Hg2AuTe2F (P-1) was studied in r2SCAN+D4, where its formation enthalpy equals -0.54 eV/atom.

Within r2SCAN, Rh4PbBiSb2 (Pm, no. 6) (spin polarisation off) is found to have a formation enthalpy of -0.37 eV/atom.

Cs3Ho2F9 (R3m, no. 160) was studied in r2SCAN, where its formation enthalpy equals -3.79 eV/atom.

ZrTa2B4 (Immm, no. 71) was studied in PBE, where its formation enthalpy equals -0.89 eV/atom.